When a RhNiAl2(110) slab [Fm-3m, cubic] (8.3 Å film) is calculated with HSE03+SOC (remark: doubtful: it includes the strain energy of another functional's geometry), the surface energy is 1.59 J/m2.
We ran MEAM (force field) on the (11-20) surface of MnCo3 [P-6m2] (3.7 Å film) and found that its surface energy is 1.93 J/m2.
When the (001) surface of Mn2Zn5 [C2/c] (10.2 Å film) is calculated with HSE06 (remark: not the ground state; doubtful: it includes the strain energy of another functional's geometry), the surface energy is 1.21 J/m2.
When a CoAgCu4(110) slab [P4mm, tetragonal] (5.5 Å film) is calculated with r²SCAN+rVV10, the surface energy is 1.80 J/m2.
When a TaIrCo(10-10) slab [P63/mmc, hexagonal] (14.6 Å film) is calculated with HSE06 (remark: doubtful: it includes the strain energy of another functional's geometry), the surface energy is 2.68 J/m2.
When the (110) surface of CdSn3Te4 [P4/mmm] (12.4 Å film) is calculated with r2SCAN, the surface energy is 0.18 J/m2.
When the (101) surface of YGeS [P4/nmm] (13.7 Å film) is calculated with HSE06 (remark: doubtful: it includes the strain energy of another functional's geometry), the surface energy is 0.79 J/m2.
We ran r2SCAN on a Zr8N3O2(110) slab [C2/m, monoclinic] (11.0 Å film) and found that its surface energy is 1.90 J/m2.
When an AgZnGaS3(010) slab [Cm, monoclinic] (3.8 Å film) is calculated with LDA (remark: doubtful: it includes the strain energy of another functional's geometry), the surface energy is 0.45 J/m2.
We ran HSE06 on the (010) surface of UMoC2 [Pnma] (7.9 Å film) (remark: doubtful: it includes the strain energy of another functional's geometry) and found that its surface energy is 3.10 J/m2.
When the (100) surface of CsLiCu2Br4 [I222] (9.8 Å film) is calculated with MS0 (remark: doubtful: it includes the strain energy of another functional's geometry), the surface energy is 0.21 J/m2.
When a Sr2GaSbP(100) slab [P21/m, monoclinic] (20.9 Å film) is calculated with HSE06 (remark: doubtful: it includes the strain energy of another functional's geometry), the surface energy is 0.29 J/m2.
We ran MS1 on a ZrCu2Zn(110) slab [Fm-3m, cubic] (6.5 Å film) (remark: doubtful: it includes the strain energy of another functional's geometry) and found that its surface energy is 1.79 J/m2.
When a Ba2MoO4(001) slab [I4/mmm, tetragonal] (6.7 Å film) is calculated with HSE06 (remark: doubtful: it includes the strain energy of another functional's geometry), the surface energy is 0.44 J/m2.
We ran PBEsol on a beta-polonium(10-10) slab (5.5 Å film) and found that its surface energy is 0.44 J/m2.
We ran rev-vdW-DF2 on a Pb2PdCl6(001) slab [P21/c, monoclinic] (16.1 Å film) (remark: doubtful: it includes the strain energy of another functional's geometry) and found that its surface energy is 0.27 J/m2.